When the (100) face of iron cobalt boride FeCoB<sub>2</sub> (Pmn2<sub>1</sub>) (slab thickness = 6.0 Å) is calculated with DFT (PBEsol), the WF is 5.15 eV.
When a Sb substitutional on Zn in zinc chloride (ZnCl<sub>2</sub>) (P4<sub>2</sub>/nmc) (1 of 8 replaced) is calculated with PBE+D3 (remark: doubtful: it includes the strain energy of another functional's geometry), the ΔE<sub>sub</sub> is 2.59 eV.